First-principles data

According to r²SCAN, As substituting for Si at an undissociated 60° dislocation in Si (space group Fd-3m, cubic) (Burgers vector 1/2⟨110⟩, line along ⟨110⟩, glide plane (111), core structure: glide set, with a 5/7 ring and its core atoms paired along the line, one defect per 15.4 Å of line) has a nearest-neighbour distance of As in the bulk, charge state +1 of 2.42 Å and a Löwdin partial charge of As in the bulk for the +1 charge state of 0.04 e.